Simulation summary

Formula	Theory	Remark	Terrace migration energy for hopping, upper terrace [eV]	Barrier to adatom hopping along the ascending step edge, on the lower terrace side [eV]	Interlayer hopping barrier E_a, upper step edge → lower terrace [eV]	Ehrlich-Schwoebel (ES) barrier, hopping mechanism, as descent saddle minus terrace saddle [eV]	Push-out barrier for step descent, from the upper edge [eV]	Ehrlich–Schwöbel barrier via atomic exchange (saddle-point energy at the step minus that on the terrace) [eV]
single gold adatom at the B-type step edge, with its triangular microfacet, on copper (111)	r²SCAN+rVV10	this method missed its lab check on barriers	0.057	0.446	0.446	0.326	0.196	0.076
single Ta adatom at an A step (with a square microfacet) of Ru(0001)	RPBE	the same calculation in r2SCAN+rVV10 missed its lab check on barriers	0.468	0.898	1.096	0.934	0.304	0.142
lone rhodium adatom at a B step on Rh(111) whose edge has tin in every second site	DFT-PBEsol	the same calculation in r2SCAN+rVV10 missed its lab check on barriers; the adatom is metastable, as it's lower once it enters or rearranges the surface; the added element's arrangement is assumed	0.194	0.676	0.831	0.761	0.136	0.066